Ni2AuGa (No. 123), (001) in-plane biaxial strain of -1.2% | HSE12s | mean density of states in a window of roughly ±0.2 eV centred on EF: 0.189 states/eV per atom | average Fermi velocity: 4.571 10⁵ m/s | energy relative to the unstrained structure: 2.112 meV per atom | mean in-plane stress (negative in compression): -2.443 GPa